Calculated properties

PBEsol run on BrClCrFIn in Pmmm, 1 + 1 superlattice finished: volume = 21.2 Å³/atom
MACE-MPA-0 (machine-learned potential) run on Cu3Mo2Ni3 in P-6m2 finished: formation energy = 0.16 eV/atom
EAM (force field) run on TiNi5 in Cmmm finished: volume = 11.7 Å³/atom
HSEsol run on CaIMgSb, 2D slab, two layers, parallel, I over Ca finished: theoretical band gap = 2.06 eV